{"formula": "Pb₂AsVO₆", "sg": "P4/mmm", "xc": "DFT (r2SCAN)", "net magnetic moment μ [μ_B/atom]": 0.1}
{"formula": "Fe₂Ca₄O₇", "sg": "Cmce", "xc": "DFT (r2SCAN)", "net magnetic moment μ [μ_B/atom]": 0.0}